Computed values

According to r2SCAN with HSE06 band edges, the P_{Li} defect in ferroelectric LiNbO3 in #161 (with the pure elements as reservoirs) (remark: not checked against measurements) has a defect formation enthalpy with the Fermi energy at midgap of -0.48 eV and a favored charge state for the Fermi level at the gap center of 4 e.
At the binary-encounter-Bethe (BEB) theory on Hartree-Fock orbitals with an ωB97M-V threshold level, gaseous B(allyl)Me2 (name: (allyl)dimethylborane) (remark: not checked against measurements) shows a 10 eV total electron ionisation (EI) cross-section of 0.140 Å², a 12 eV total electron ionisation (EI) cross-section of 0.498 Å², a 15 eV total electron ionisation (EI) cross-section of 1.67 Å², a 20 eV total electron ionisation (EI) cross-section of 5.03 Å², a 30 eV total electron ionisation (EI) cross-section of 10.1 Å² and a 50 eV total electron ionisation (EI) cross-section of 14.2 Å².
At the transition-state theory on HSE06-D3(BJ)//r2SCAN+rVV10 level, the reaction Si-H* + SiMe3(NMe2) → Si-SiMe3* + HNMe2 (SiMe3(NMe2) = (dimethylamino)trimethylsilane) on Si(110) covered by a monolayer of hydrogen (one atom bound to each uppermost Si) (1.25 nm² cell, gas at 10 Pa) (remark: r2SCAN+rVV10 missed its lab check on sticking probabilities; a higher saddle may lie on the way; the saddle covers only part of the step) shows an activation energy for reaction out of the adsorbed state from the Arrhenius equation at 250 °C of 1.72 eV, a log10 of the surface reaction rate constant relative to the adsorbed state, k in s⁻¹, T = 250 °C of -6.5, a log k_b (base 10, backward reaction, s⁻¹) at 250 °C of -2.5 and a log10 of the reaction probability at 250 °C of -19.2.
According to PBE0-D3(BJ)//ωB97X-D3(BJ), ReF5⁺ formation from gas-phase ReOF5 (e⁻ + ReOF5 → ReF5⁺ + O + 2e⁻) (remark: not checked against measurements) has a thermodynamic energy threshold E_thr at 0 K of 15.05 eV.
According to detailed balance with unit sticking on optB88-vdW//rev-vdW-DF2, the surface species AlH2(Me-amd) on aluminum/nickel-terminated NiAl(110) (Me-amd: N,N'-dimethylacetamidinate) (remark: the same calculation in rev-vdW-DF2 missed its lab check on binding energies) has a log10 of the rate constant for desorption in s⁻¹ at 200 °C of -3.5, a log10 of the rate constant for desorption in s⁻¹ at 300 °C of 0.1 and a log10 of the rate constant for desorption in s⁻¹ at 400 °C of 2.6.
At the HSE06 ΔSCF on r2SCAN+rVV10 geometries level, a Cl atom (bonded to Hf, and to 2 Zr of the surface) of intact adsorbed HfCl4 on clean m-ZrO2(-111) (coverage 0.75 per nm²) (remark: not checked against measurements; partly dissociated, with a bond stretched by over 18%) shows a Cl 2p3/2 core-electron binding energy shift (ΔCEBE) relative to Cl bound to Hf in an isolated HfCl4 molecule of -2.49 eV.
According to ωB97M-V//r2SCAN+rVV10, the reaction Hf* + F* + CH3SH(g) → Hf(SCH3)* + HF(g) at a top Hf atom (originally bonded to 6 F) on HfF4 (100) surface (1.52 nm² cell) (remark: not checked against measurements) has a reaction energy ΔE for taking up the ligand of 0.63 eV.
At the scalar-relativistic Hartree-Fock level, a neutral Rb atom interacting with a neutral Xe atom in vacuum (lowest electronic state found, relative to the separate atoms) (remark: not checked against measurements) shows an interaction energy ΔE_int at 1.3 Å of 100.2 eV, an interaction energy ΔE_int at 1.4 Å of 74.33 eV, an interaction energy ΔE_int at 1.5 Å of 55.92 eV, an interaction energy ΔE_int at 1.6 Å of 42.13 eV, an interaction energy ΔE_int at 1.8 Å of 24.13 eV and an interaction energy ΔE_int at 2 Å of 13.83 eV.
According to DFT-PBEsol, wurtzite AlN alloyed with Sc at 16.7% of the cation sites ((0001) film at -1% biaxial strain, one quasi-random Al40Sc8N48 cell, single domain) (remark: not checked against measurements) has an effective thin-film piezoelectric coefficient d33,f (substrate-clamped, along the surface normal) of 6.20 pm/V.
According to LC-ωPBE-D3(BJ)/SMD//B3LYP-D4, the aqueous cleavage of the Si-O bond of Si(CH3)3-OSiH3 (a cluster model of a low-k organosilicate) by H2O2 (keeping its O-O bond) (3 further explicit waters, etchant at 1 mol/L, associative path) (remark: this method missed its lab check; the change with temperature is unreliable) has a log10 of the per-bond transition state theory rate in s⁻¹ at 80 °C in 1 M etchant of -9.6.
At the RPBE level, a single W adatom on the Mo(110) surface whose outermost layer is one-quarter In (remark: not checked against measurements; the added element's arrangement is assumed) shows a hopping barrier along the easiest diffusion direction of 2.126 eV and an E_a for exchange with a surface atom of 2.074 eV.
At the PBE0-D3(BJ)//ωB97X-D3(BJ) level, gaseous PhOMe (name: anisole) shows a first vertical ionization energy of 8.23 eV and an IE_ad of 8.02 eV.